Q: What does PBEsol on rescaled r²SCAN geometries give for the Ge_Si–C_Ni pair with C off-center in nickel monosilicide (Pnma) (MnP type structure, 96-site supercell, 2.39 Å apart, on lattice sites 2.36 Å apart, sharing no host neighbours, C beside 3 Si and 1 Ni) (remark: not checked against measurements; may include binding to the vacancy beside C)?
A: The E_bind (> 0 attractive, < 0 repulsive) is -0.001 eV.